First-principles data

Li$_{4}$OBr$_{2}$ in I4/mmm by DFT-PBEsol → average electron effective mass 0.42 m_e
In$_{2}$ZnS$_{2}$TeSe in P1 by DFT-HSE06 → calculated minimum direct band gap 1.934 eV, median photon energy of the optical transitions 6.015 eV
CuMnY$_{2}$Si$_{4}$ in Amm2 by MS-B86bl → magnetic moment 0.29 μ_B/atom
Mo$_{2}$V$_{2}$TaSi$_{10}$ in I4/mmm by MACE-MPA-0 (machine-learned potential) → Hill shear modulus 142.1 GPa, isotropic Young's modulus in the Voigt–Reuss–Hill (VRH) scheme 351.9 GPa, C$_{11}$ 363.9 GPa, C$_{12}$ 163.2 GPa, C$_{13}$ 115.1 GPa, C$_{33}$ 507.1 GPa
CrMn2Co in Fm-3m by DFT-PBEsol (remark: doubtful) → lattice parameter along the a axis 5.632 Å, D$_{calc}$ 8.210 g/cc, average distance from each atom to its closest neighbor 2.439 Å, shortest Mn nearest-neighbour distance 2.439 Å, distance from Mn to its farthest first-shell neighbor 2.439 Å
Ti$_{2}$HfN in Cmmm by r2SCAN+rVV10 (remark: doubtful: it includes the strain energy of another functional's geometry) → heat of formation -1.18 eV per atom
AuCd$_{6}$ in R-3 by HSE12s → lowest optical phonon frequency at Γ (imaginary shown as negative) 33.21 cm^-1
As$_{4}$N$_{6}$O in Pnnm by r2SCAN+D4 → cell volume per atom 15.8 Å3/atom
Al$_{2}$GeSe in I-42d, -0.8% biaxial strain in the (001) plane by r2SCAN+D3(BJ) → hole effective mass m$_{h}$* harmonically averaged over directions 0.498 m_e, total energy per atom referenced to zero strain 1.000 meV atom⁻¹, mean biaxial stress (tension positive) -0.834 GPa
Ga7P2As3Sb2 in Cm, at 2 GPa by DFT-HSE06 → calculated bandgap energy 1.09 eV
RuY in Pm-3m, -1.5% uniaxial strain along [111] by DFT-HSE06 → cell volume per atom 19.3 Å3/atom
LuScNb2Si2 in P4mm by r2SCAN+SOC → average DOS within approximately ±0.4 eV of the Fermi level 0.724 states/eV per atom